{"formula": "BClMg2N2", "sg": "Pbca, no. 61", "xc": "DFT-r2SCAN", "specific heat capacity at constant volume cV (T = 298 K) [J/(g K)]": 0.874}
{"formula": "CrMgO4", "sg": "Cmcm, no. 63", "xc": "DFT-r2SCAN", "specific heat capacity at constant volume cV (T = 298 K) [J/(g K)]": 0.750}